DFT results

Compound & Space group & Theory & Result \\
\hline
BaCuZnGe2 & I-4m2, #119 & r²SCAN & mean Bader basin volume V_Bader of Ba 24.8 Å^3; mean Bader basin volume V_Bader of Cu 16.4 Å^3; mean Bader basin volume V_Bader of Zn 16.1 Å^3; mean Bader basin volume V_Bader of Ge 23.1 Å^3 \\
CaAu3Ga & Pa-3, #205 & r²SCAN & mean Bader basin volume V_Bader of Ca 12.9 Å^3; mean Bader basin volume V_Bader of Au 23.4 Å^3; mean Bader basin volume V_Bader of Ga 14.1 Å^3 \\
Ca3PBr3 & I4132, #214 & r2SCAN+rVV10 shifted to the HSE06 gap & refractive index n (λ → ∞) 2.05; ε∞ 4.22; refractive index at 589 nm 2.17; Abbe number Vd 11; direct absorption onset at α = 1 μm⁻¹ 3.01 eV; calculated optical absorption onset relative to Eg 0.13 eV \\
Cs2PdH4F10 & P21/c, #14 & r²SCAN & electric field gradient (EFG) Vzz at cesium nuclei 3.22 ×10²¹ V/m²; Cs quadrupolar asymmetry parameter ηQ 0.02; abs(CQ) for Cs 0.267 MHz; highest NQR transition frequency for Cs 0.057 MHz \\